| Formula | Method | Remark | Migration barrier of the Cu interstitial or interstitialcy (along [1-45]) [eV] |
|---|---|---|---|
| intergranular diffusion of Cu in fcc Rh along the (321)[-111] symmetric tilt CSL boundary (Σ7) | RPBE | the same calculation in r2SCAN missed its lab check; may depend on the cell's width | 1.73 |